Computed values

At the DFT (LDA) level, ScTiP₂ (#141) shows a density of states within about 0.2 eV of the Fermi level of 0.455 states/eV per atom.
According to DFT-r2SCAN, strontium aluminum niobate (#87) (+2.4% uniaxial strain along [110]) (remark: doubtful) has a lowest optical phonon at the zone centre (negative if imaginary) of -44.66 cm⁻¹, a mean electronic relative permittivity of 4.232 and a long-wavelength refractive index (mean over directions) of 2.057.
According to vdW-DF, Li₂HfI₆ (#148) has a formation energy of -1.42 eV per atom.
At the DFT-PBEsol level, GaAlNP (#9) shows a lowest optical phonon at the zone centre (negative if imaginary) of 138.3 cm⁻¹, a mean electronic relative permittivity of 8.366 and a long-wavelength refractive index (mean over directions) of 2.892.